First-principles data

r²SCAN+rVV10 gives the band of the O-H stretch of OH bonded to Hf (the higher in wavenumber of 2 such; one mode per cell) at the reacting site after the step O-H* + O-Hf(OH)3* → (O)2Hf(OH)2* + H2O (earlier: HfCl4 binds at O-H and loses Cl as HCl, then H2O replaces the grafted group's Cl with OH, releasing HCl (three times)) on amorphous SiO2 surface model (OH coverage = 4.1 nm⁻²) (supercell cross-section 1.5 nm²) (remark: not checked against measurements; one small patch, and a learned potential made the glass; the product may have lower forms) an infrared intensity (per cell, field normal to the surface) of 170 km/mol.